Calculated properties

compound & symmetry & case & theory & remark & calculated lowest direct bandgap [eV] & observed \\
\hline
ordered Sn$_{0.2}$Ge$_{0.8}$S$_{0.4}$Te$_{0.6}$(11-20) & R3m & 6.1 Å thick & DFT-HSE06 & - & 1.250 & - \\
Tl$_4$InBr$_5$(100) & I4/m & 15.5 Å thick & DFT-HSE06 & - & 2.727 & - \\
LaCoPdP$_2$(110) & P4/nmm & 4.1 Å thick & HSE12 & doubtful & 0.654 & - \\
Cu2SiSeTe2 & Cmc21 & - & HSEsol & - & 1.198 & - \\
RbSnCl3 & P21/m & - & HISS & - & 4.131 & - \\
caesium hydride & P6$_3$/mmc & - & DFT-r2SCAN & - & 2.556 & CsH (Fm-3m): band gap 4.4 eV (at zero pressure) \\
CuBi$_3$O$_6$(110) & P2/m & 6.3 Å thick & DFT-r2SCAN & - & 1.006 & - \\
In$_4$NP$_2$As(010) & Cm & 4.0 Å thick & DFT-HSE06 & - & 2.504 & - \\